With r²SCAN, we obtain for Zr2HfCN2 [P3m1] a DOS within ~0.2 eV of EF of 0.277 states/eV per atom.

Calculations on Al5RuTi2 [P4/mmm] with PBE (remark: doubtful: it includes the strain energy of another functional's geometry) yield a formation energy from the elements of -0.35 eV per atom.

Experimentally, LiI (Fm-3m) at ambient pressure has a band gap of 5.9 eV. With PBE0@PBE, we obtain for rock-salt LiI (pressure: 1 GPa) a calculated energy band gap of 6.03 eV.

Calculations on rock-salt YS [Fm-3m] (+2% uniaxial strain along [110]) with r²SCAN yield a DOS within ~0.2 eV of EF of 0.437 states/eV per atom, an avg. Fermi velocity vF of 8.947 10⁵ m/s, a ħω_p (directional average) of 6.817 eV, a ρ × λ (directional average) of 10.22 10⁻¹⁶ Ω m², an E(ε) − E(0) of 1.993 meV per atom and an axial stress under uniaxial loading (tensile positive) of 1.653 GPa.